Formula  Symmetry  Case  Method  Result
Rb2NaBiF6  Fm-3m  -  the Bethe-Salpeter equation (on r2SCAN's bands)  BSE binding energy of the lowest singlet exciton 2.115 eV; splitting between the lowest singlet and the lowest bright exciton 0.000 meV; total oscillator strength of the lowest bright exciton 4.51 per nm³; energy of the lowest singlet exciton relative to the lowest triplet 1108.7 meV
VSbO4  C2/c  gap: G0W0  the Bethe-Salpeter equation (on r2SCAN's bands)  BSE binding energy of the lowest singlet exciton 0.526 eV; E(first bright exciton) − E(S_1) 0.000 meV; energy difference ΔE between the first non-dark singlet state and the lowest singlet state 0.000 meV; total oscillator strength of the lowest bright exciton 1.91 per nm³; oscillator strength of the first bright exciton along its strongest polarization direction 5.7 per nm³; energy of the lowest singlet exciton relative to the lowest triplet 239.7 meV
NaSr2MnH6  Fm-3m  -  the Bethe-Salpeter equation (on r2SCAN's bands)  BSE binding energy of the lowest singlet exciton 0.965 eV; energy of the lowest singlet exciton relative to the lowest triplet 380.1 meV
K3Na5Ti4O12  P1  gap: G0W0  the Bethe-Salpeter equation (on r2SCAN's bands)  BSE binding energy of the lowest singlet exciton 1.904 eV; splitting between the lowest singlet and the lowest bright exciton 112 meV; energy difference ΔE between the first non-dark singlet state and the lowest singlet state 0.000 meV; total oscillator strength of the lowest bright exciton 0.11 per nm³; oscillator strength of the first bright exciton along its strongest polarization direction 0.3 per nm³; energy of the lowest singlet exciton relative to the lowest triplet 72.2 meV
CsYSe2  R-3m  -  the Bethe-Salpeter equation (on r2SCAN's bands)  BSE binding energy of the lowest singlet exciton 0.359 eV; splitting between the lowest singlet and the lowest bright exciton 0.000 meV; energy difference ΔE between the first non-dark singlet state and the lowest singlet state 0.000 meV; total oscillator strength of the lowest bright exciton 0.43 per nm³; oscillator strength of the first bright exciton along its strongest polarization direction 0.6 per nm³; energy of the lowest singlet exciton relative to the lowest triplet 93.7 meV
Li8SnO6  R-3  -  the Bethe-Salpeter equation (on r2SCAN's bands)  BSE binding energy of the lowest singlet exciton 0.942 eV; splitting between the lowest singlet and the lowest bright exciton 105 meV; energy difference ΔE between the first non-dark singlet state and the lowest singlet state 105 meV; total oscillator strength of the lowest bright exciton 3.21 per nm³; oscillator strength of the first bright exciton along its strongest polarization direction 4.8 per nm³; energy of the lowest singlet exciton relative to the lowest triplet 288.6 meV
P2O3S2  R3  gap: G0W0  the Bethe-Salpeter equation (on r2SCAN's bands)  BSE binding energy of the lowest singlet exciton 1.064 eV; splitting between the lowest singlet and the lowest bright exciton 137 meV; energy difference ΔE between the first non-dark singlet state and the lowest singlet state 38 meV; total oscillator strength of the lowest bright exciton 0.29 per nm³; oscillator strength of the first bright exciton along its strongest polarization direction 0.4 per nm³; energy of the lowest singlet exciton relative to the lowest triplet 604.0 meV